| compound | space group | method | remark | result |
|---|---|---|---|---|
| orthorhombic CsGdHgTe3 | Cmcm | r2SCAN+rVV10 | - | electron density of states mass 0.36 m_e; effective density of conduction states at 300 K 5.4e+18 per cm³; distance to the next conduction band of its spin 0.25 eV; hole mass 0.49 m_e; hole density of states mass 0.74 m_e; effective density of valence states at 300 K 1.6e+19 per cm³ |
| monoclinic CaSnP4O12 | C2/c | r2SCAN | - | electrons per atom (filled shells, O 2p) 4.9; band centre from the valence band top (filled shells, O 2p) -4.19 eV |
| cubic Eu2GdUO6 | Fm-3m | HSE06 | - | calculated band gap 3.0 eV |
| rhombohedral Rb2U3SnS8 | R3m | r2SCAN+rVV10 | - | hole mass (in the ab plane) 7.6 m_e |
| triclinic Pt4Cu5Ge | P-1 | r2SCAN | - | elastic constant (C24) -7.3 GPa; elastic constant (C25) 6.9 GPa; elastic constant (C26) 6.7 GPa; elastic constant (C34) -6.4 GPa; elastic constant (C35) -22.3 GPa; elastic constant (C36) 4.4 GPa |
| orthorhombic Ru6GaAl5 | Immm | r2SCAN | metallic, and in good metals electrons carry most of the heat | bulk over shear modulus 1.93; longitudinal sound speed 6.68 km/s; transverse sound speed 3.70 km/s; mean sound speed 4.12 km/s; Debye temperature 518 K; minimum lattice thermal conductivity 1.4 W/(m K) |
| PdGa3 | Cmcm | r2SCAN | - | formation energy -0.3 eV per atom |
| tetragonal EuNi2Si2 | I4/mmm | r2SCAN | - | width of hyperbolic range 0.00 eV; mean interband ε2 from 800 to 2500 nm 35 |
| cubic V6IrAs | Pm-3 | r2SCAN | - | electrons per atom (filled shells, As 4p) 3.8; band centre from the Fermi level (filled shells, As 4p) -5.08 eV |
| epsilon-iron monosilicide | - | r2SCAN | - | mean Bader basin volume (Fe) 10.8 Å³; mean Bader basin volume (Si) 11.2 Å³ |
| tetragonal Zr4CoPd | P4/mcc | r2SCAN | - | states at the Fermi level 1.07 per eV per atom |
| rhombohedral AuCrS2 | R-3m | r2SCAN | - | mean Bader basin volume (Au) 25.6 Å³; mean Bader basin volume (Cr) 9.6 Å³; mean Bader basin volume (S) 21.0 Å³ |
| tetragonal CoMnSe2 | P-4m2 | r2SCAN+rVV10 | - | bulk modulus 23 GPa |
| triclinic La6TcBr10 | P-1 | HSE06 | - | sizes of the largest moments within atomic spheres (Tc) 0.26 μB; sizes of the largest moments within atomic spheres (La) 0.15 μB |
| Mn6(P3O10)(P2O7)2 | P21/m | r2SCAN+U | - | calculated whole band gap of the insulating spin 5.87 eV |
| ScTi3Fe8 | R3m | r2SCAN | - | mean Bader basin volume (Sc) 10.5 Å³; mean Bader basin volume (Ti) 11.3 Å³; mean Bader basin volume (Fe) 14.9 Å³ |